DFT results

gas-phase ion-pair formation e⁻ + Ta(NtBu)Br → TaBr⁻ + NtBu⁺ (rearranged) + e⁻ by B2GP-PLYP-D3(BJ)//ωB97X-D3(BJ) (remark: not checked against measurements; a ground state's spin is unsure) -> reaction threshold energy from thermochemistry at 0 K 11.06 eV
Cu-site Ti at the symmetric tilt grain boundary with (101) boundary plane and [010] tilt axis in θ-CuAl2, 1 solute atom per 0.92 nm² by DFT (PBEsol) (remark: not checked against measurements; a lower structure of the clean boundary exists) -> change in ideal work of separation per segregant atom, Rice-Wang thermodynamic model, segregant remaining at its as-fractured site (negative if embrittling) -0.06 eV
gaseous YCl3(C2H4), name: trichloro(ethylene)yttrium by ωB97M-V//ωB97X-D3(BJ) -> contribution of carbon 2p atomic orbitals to the molecular orbital holding the excess electron in the relaxed anion 71 %, contribution of yttrium 4d atomic orbitals to the molecular orbital holding the excess electron in the relaxed anion 12 %, fraction of the relaxed anion's excess-electron orbital outside the occupied free-atom shells 9 %, excess-electron orbital RMS radius (optimised anion) 1.8 Å
HfO2 on (110)-oriented GaAs, mean line of the regular Ga atoms inside the GaAs in a stack by HSE06 ΔSCF (remark: one small model of the interface) -> ΔE_B(Ga 2p) relative to GaCl3(g) (solid from E_VBM of GaAs, gas from E_vac) -9.64 eV
wurtzite AlN with Fe on 16.7% of the cation sites, stress-free, one quasi-random Al40Fe8N48 cell by DFT (PBEsol) (remark: not checked against measurements; an electronic state is unsure) -> unit-cell dimension a 3.131 Å, c 5.013 Å
aqueous [Al(HO2)3(H2O)3], octahedral, singlet, ligand bound by 3 O, protonated at O ×3; ligand, in any protonation state: peroxide by ωB97M-V/SMD//B3LYP-D4 with no outer waters -> HOMO eigenvalue -9.367 eV, E(LUMO) (may correspond to a diffuse state) 0.615 eV, gas-to-solution transfer energy (continuum solvent model) -215.0 kJ/mol, total dipole μ_tot 15.46 D
amorphous mixed oxide of indium, gallium and zinc in the atomic proportions 5:1:6, In atom (bonded to 5 O at 2.05 to 2.22 Å), non-defective cell, melt-quench realization 2 by r²SCAN with semicore states (remark: such values missed their lab check, which had only other elements; a learned potential made the glass) -> QCC C_Q for In-115 137 MHz
TiO2 in its rutile form, (111) film strained to take up 25% of its lattice mismatch with MoO2, single-domain C2/c phase, ideal rutile frame with a ≤ b, at 0 K and constant strain by DFT (PBEsol) (remark: the same calculation in r2SCAN+rVV10 missed its lab check; undoped rutile TiO2 comes out much too soft) -> effective out-of-plane k value over ±1 MV/cm 291, through-thickness polarization induced by a 1 MV/cm field 25.65 μC/cm², out-of-plane energy storage density at 1 MV/cm 11.60 J/cm³
m-HfO2 (111) slab in vacuum (P21/c, 5 cation layers), 4 H2O(ads) per side per cell, cell area 49 Å² by r²SCAN+rVV10 (remark: not checked against measurements) -> layer-resolved ECoN averaged over both slab faces, cation layer 1 from the surface 6.7, layer-resolved ECoN averaged over both slab faces, cation layer 2 from the surface 6.7, layer-resolved ECoN averaged over both slab faces, cation layer 3 from the surface 6.7
isolated system of one neutral fluorine atom and one neutral technetium atom, Tc → F (at rest), vs. E_lab, classical scattering on the repulsive part of V(r), lowest state found by scalar-relativistic r²SCAN (remark: not checked against measurements) -> nuclear contribution to the stopping cross section at 615 eV 447 eV Å², nuclear contribution to the stopping cross section at 1846 eV 819 eV Å², nuclear contribution to the stopping cross section at 6153 eV 1430 eV Å², nuclear contribution to the stopping cross section at 18460 eV 1980 eV Å²
gas-phase dissociation AuCl(PMe3) → Au(PMe3) + Cl by r²SCAN-D4//ωB97X-D3(BJ) (remark: not checked against measurements) -> ΔE_diss(0 K) 4.66 eV
reaction IrCl(CO)3(g) + 1/2 [AlI3]2(g) → Ir(s) + AlClI2(g) + 3 CO(g) + 1/2 I2(g) by ωB97M(2) with measured sublimation enthalpies (remark: the same calculation in ωB97M-V missed its lab check) -> enthalpy of reaction at 298 K 2.36 eV